Calculated properties

With DFT (r2SCAN), we obtain for Li2Al2CO2 (R-3m) a net spin moment of 0.00 μ_B/atom.

With DFT (r2SCAN), we obtain for Ca2 Ni8 Sr1 Y1 (R3m, no. 160) (remark: the magnetic order is undecided) a net spin moment of 0.11 μ_B/atom.

With DFT (r2SCAN), we obtain for Al5 Cu1 Nd3 (Pmma, no. 51) (remark: 4f moments left out) a net spin moment of 0.00 μ_B/atom.

Calculations on LaRe4Al8 (I4/mmm) with DFT (r2SCAN) yield a net spin moment of 0.00 μ_B/atom.

Calculations on H1 K1 Pd3 (Pm-3m, no. 221) with r²SCAN+rVV10 yield a net spin moment of 0.00 μ_B/atom.

With DFT (r2SCAN), we obtain for Li1 Mo1 Na1 O4 (P31c, no. 159) a net spin moment of 0.00 μ_B/atom.

Calculations on germanium selenide (R-3m, no. 166) with r²SCAN+D4 yield a net spin moment of 0.00 μ_B/atom.

Calculations on Cd1 O4 Sb2 (P2₁/m, no. 11) with r²SCAN+D4 yield a net spin moment of 0.00 μ_B/atom.